First-principles data

Mg$_4$PdAg (F$\bar{4}$3m) by r2SCAN -> field gradient Vzz (Pd) -4.80 ×10²¹ V/m², field gradient's asymmetry (Pd) 0.00, quadrupole coupling size (Pd) 76.7 MHz, highest NQR line (Pd) 23.0 MHz, field gradient Vzz (Ag) -5.11 ×10²¹ V/m², field gradient's asymmetry (Ag) 0.00
Sr$_2$ZnGa$_3$Al$_4$ (P$\bar{4}$m2) by r2SCAN -> field gradient Vzz (Sr) 1.94 ×10²¹ V/m², field gradient's asymmetry (Sr) 0.64, quadrupole coupling size (Sr) 14.3 MHz, highest NQR line (Sr) 2.30 MHz, field gradient Vzz (Zn) -5.30 ×10²¹ V/m², field gradient's asymmetry (Zn) 0.00
Fr$_3$Br$_2$Cl (P$\bar{3}$m1) by r²SCAN+rVV10 -> field gradient Vzz (Br) 0.35 ×10²¹ V/m², field gradient's asymmetry (Br) 0.00, quadrupole coupling size (Br) 2.61 MHz, highest NQR line (Br) 1.30 MHz, field gradient Vzz (Cl) -0.24 ×10²¹ V/m², field gradient's asymmetry (Cl) 0.00
Rb$_3$Sc$_2$PuS$_6$ (C2/m) by r²SCAN+rVV10 -> field gradient Vzz (Sc) 0.59 ×10²¹ V/m², field gradient's asymmetry (Sc) 0.22, quadrupole coupling size (Sc) 3.17 MHz, highest NQR line (Sc) 0.675 MHz
Pb$_2$OBrF (Cmme) by r2SCAN -> field gradient Vzz (Pb) -36.3 ×10²¹ V/m², field gradient's asymmetry (Pb) 0.87, field gradient Vzz (O) -0.40 ×10²¹ V/m², field gradient's asymmetry (O) 0.37, quadrupole coupling size (O) 0.249 MHz, highest NQR line (O) 0.073 MHz
FrRuCl$_6$ (R$\bar{3}$m) by r²SCAN+rVV10 -> field gradient Vzz (Fr) 8.28 ×10²¹ V/m², field gradient's asymmetry (Fr) 0.03, field gradient Vzz (Ru) -0.32 ×10²¹ V/m², field gradient's asymmetry (Ru) 0.30, quadrupole coupling size (Ru) 3.52 MHz, highest NQR line (Ru) 1.04 MHz
BaRhSn (C2/m) by r2SCAN -> field gradient Vzz (Ba) -5.48 ×10²¹ V/m², field gradient's asymmetry (Ba) 0.41, quadrupole coupling size (Ba) 31.3 MHz, highest NQR line (Ba) 16.1 MHz, field gradient Vzz (Rh) 9.22 ×10²¹ V/m², field gradient's asymmetry (Rh) 0.48
Ni$_3$IrGa$_2$ (P2/m) by r2SCAN -> field gradient Vzz (Ga) -4.91 ×10²¹ V/m², field gradient's asymmetry (Ga) 0.12, quadrupole coupling size (Ga) 20.3 MHz, highest NQR line (Ga) 10.2 MHz